* magnesium cadmium zinc sulfide MgCdZn2S4 [Amm2]: DFT-PBEsol low-frequency dielectric constant 8.6
* K2Cd2SPo2 [C2/m]: DFT-PBEsol (remark: doubtful) low-frequency dielectric constant 13.8
* Ga2STe2 [Imm2], at p = 6 GPa: DFT-PBEsol (remark: doubtful) low-frequency dielectric constant 15.0
* yttrium aluminum oxide YAlO3 [Imma], -3% axial strain in the [100] direction: DFT-PBEsol low-frequency dielectric constant 19.2; vs measured: unstrained YAlO3 (Pnma): static permittivity = 16 (298 K)
* Al2TeSe4 [I4/m]: SOGGA low-frequency dielectric constant 17.4
* cesium titanium bromide Cs2TiBr6 [Fm-3m], same cell size and shape as Cs2ZrBr6: DFT-PBEsol low-frequency dielectric constant 8.2
* AlInGaAsP2 [C222_1]: DFT-PBEsol (remark: doubtful) low-frequency dielectric constant 13.2
* Rb2Cd2SSe2 [C2/m]: DFT-PBEsol (remark: doubtful) low-frequency dielectric constant 13.5
* Al3InS6 [Cm]: r2SCAN+D4 low-frequency dielectric constant 6.7
* monoclinic AlNbO4, +2% (001) biaxial strain, out-of-plane dimension fixed: DFT-PBEsol low-frequency dielectric constant 15.1; vs measured: unstrained AlNbO4 (C2/m): static permittivity = 12 (ceramic, microwave frequency)
* cesium sodium lithium fluoride CsNaLiF3 [I4mm]: DFT (r2SCAN) low-frequency dielectric constant 27.8
* strontium aluminum tantalum oxide Sr2AlTaO6 [Fm-3m], same cell size and shape as Ba2AlTaO6: r2SCAN+D3(BJ) low-frequency dielectric constant 34.9; vs measured: unstrained Sr2AlTaO6 (Fm-3m): static permittivity = 12
* cesium cadmium copper selenide CsCdCuSe2 [Cmme]: DFT-PBEsol low-frequency dielectric constant 10.8
* aluminum phosphide AlP [P4_2/mnm], (100) in-plane biaxial strain of +3%: r2SCAN+D3(BJ)-ATM low-frequency dielectric constant 9.7; vs measured: unstrained AlP (zincblende, F-43m): static permittivity = 9.8 (298 K)
* antiperovskite Li3TeH: DFT-PBEsol low-frequency dielectric constant 16.3
* Sr2SiGeN4 [I-4]: DFT-PBEsol low-frequency dielectric constant 14.9
* BaSr3Mg2As2P2 [Cm]: DFT (r2SCAN) low-frequency dielectric constant 14.5
* γ-TeO2, -2.4% axial strain in the [100] direction: DFT (r2SCAN) low-frequency dielectric constant 15.8; vs measured: unstrained TeO2 (P41212): static permittivity = 23.4 (single crystal, 298 K)
* lanthanum copper tin sulfide LaCuSnS3 [P2_1/m], +2% (001) biaxial strain, out-of-plane dimension fixed: DFT (r2SCAN) (remark: doubtful: it relaxed to a cell whose proportions differ from the given one's by over 8%) low-frequency dielectric constant 17.7
* CdIn4P4Se [R3m]: DFT (r2SCAN) (remark: doubtful) low-frequency dielectric constant 12.4
* Ge2SO3 [P2_1]: DFT-PBEsol low-frequency dielectric constant 7.0
* Mg4SnS5 [Immm]: DFT-PBEsol (remark: doubtful) low-frequency dielectric constant 30.1
* Mg3Hf2ZrIr3Al3 [Imm2]: DFT-PBEsol low-frequency dielectric constant 36.3
* K2CdGeO4 [I-4]: r2SCAN+D3(BJ) low-frequency dielectric constant 11.5